Computed values

Compound, Symmetry, Method, Remark, Result, experiment
sodium triniobate, P2_1/m, r2SCAN meta-GGA, -, computed bandgap 3.85 eV, -
Hf3TaRu4, Im-3m, r2SCAN meta-GGA, -, cell volume per atom 16.5 Å3/atom, -
Ca2Nd2FeNb3O14, P2/c, r2SCAN+U, -, bulk modulus B0 168 GPa, -
Te3SeO8, P-1, HSE06 hybrid DFT, -, computed minimum direct band gap 3.99 eV; computed band gap with SOC 3.88 eV, -
In5P3S3, Pmm2, G0W0 from r2SCAN (with r2SCAN's spin-orbit coupling added), -, "computed G0W0+SOC direct band gap 1.87 eV; computed direct QP gap minus fundamental QP gap (G_0W_0, SOC included) 0.00 eV", -
Mg3Si4O10(OH)2, P-1, r2SCAN+rVV10, -, bulk modulus B0 58 GPa, "bulk modulus 35.5 GPa (talc, isothermal, Birch-Murnaghan fit, in situ P-V-T diffraction)"
calcium plumbate, Pbam, DD-r2SCANH with spin-orbit coupling, -, energy by which the lowest direct gap exceeds the band gap with the DD-r2SCANH functional 0.28 eV, -
ErAgTe2, P3m1, HSE06 hybrid DFT, 4f levels left out, computed bandgap 1.79 eV, -